Task: estimate the r²SCAN+rVV10 result for SiMe2(NMe2)2 adsorbed on Mo(110), with half a layer of O in threefold hollows (2×1) (molecularly adsorbed at 0.89 per nm²).
Answer: net QTAIM charge of the adsorbate 0.30 e and ΔΦ -1.20 eV